formula	symmetry	theory	result
Mg2AuInS4	I-42m	PBE0-1/3	calculated E_gap 3.43 eV
Zn4HgSeTe4	P1	PBEsol	cell volume per atom 27.9 Å³ per atom